{"compound": "I", "space_group": "Cmcm", "system": "Te substitutional (TeI) (site 2 of 2), 1 in 32", "method": "rVV10", "remark": "doubtful: it relaxed to a cell whose proportions differ from the given one's by over 8%", "total magnetic moment per cell [μB]": 0.984, "maximum spin magnetic moment on a single atom [μB]": 0.316}